1. a shorted capacitor of polar (Pca21) HfO2 (001) between W(110) electrodes, 8 cation planes thick, bcc W strained to fit the film, abrupt single-domain model, polarization counted from cubic fluorite, with 1/2 H added for each outermost cation at its top interface, polarized toward the top interface: RPBE on r²SCAN+rVV10 geometries (remark: not checked against measurements; includes any change in the interface's reconstruction) energy change from the stoichiometric interface (relative to H2 at 0 K, uncorrected) -0.41 eV per H added
2. short-circuited Mo(110)/wurtzite Al₀.₆₇Sc₀.₃₃N(0001)/Mo(110) capacitor, 8 cation planes thick, ordered alloy with zigzag chains of the rarer cation, bcc Mo strained to fit the film, abrupt single-domain model, with 1/3 H added for each outermost cation at its top interface, polarized toward the top interface: PBEsol on r²SCAN+rVV10 geometries (remark: not checked against measurements; includes any change in the interface's reconstruction) energy change from the stoichiometric interface (relative to H2 at 0 K, uncorrected) -0.66 eV per H added